r2SCAN on HSE06 geometries gives Al-site Rh (Rh_Al) in alpha-Al2O3 (charge -1, spin 1/2, about C1 symmetry, nucleus: Al with 6 O at 1.82 to 2.03 Å, 2.76 Å from the atom with the most spin) a quadrupole coupling eQVzz/h of ²⁷Al of -1.82 MHz and a net spin on the atom (in its Voronoi cell) of -0.001 electrons. r2SCAN on HSE06 geometries gives Al-site W (W_Al) in AlN (charge 0, spin 3/2, about Cs symmetry, nucleus: Al with 4 N at 1.88 to 1.89 Å, 3.23 Å from the atom with the most spin) (remark: the ground state is unsure) a quadrupole coupling eQVzz/h of ²⁷Al of 2.35 MHz and a net spin on the atom (in its Voronoi cell) of 0.019 electrons.